Calculated properties

N12-SX predicts that monoclinic RbPbH$_{2}$ in #5 has a V/N of 30.4 A^3/atom.
r2SCAN+D4 predicts that tetragonal Ga$_{4}$Al$_{2}$P$_{3}$As$_{3}$ in #115 (+4.5% [100] uniaxial strain) (remark: without LO-TO splitting) has a maximum zone-center phonon frequency (no LO-TO splitting) of 430 cm⁻¹.
r2SCAN gives trigonal TiSiC$_{2}$ in #156 (remark: doubtful) an electron effective mass of 0.27 m_0.
PBEsol gives rhombohedral MgNi in #166 a density of states N(E) averaged over approximately E$_{F}$ ± 0.2 eV of 0.753 states/eV per atom, a ħω_p (directional average) of 4.695 eV, an ω$_{p}$ (basal plane) of 4.559 eV, a Drude plasma energy ħω_p along the c axis of 4.958 eV, a ⟨ρλ⟩ (orientational average) of 8.999 10⁻¹⁶ Ω m² and a basal-plane ρλ of 9.265 10⁻¹⁶ Ω m².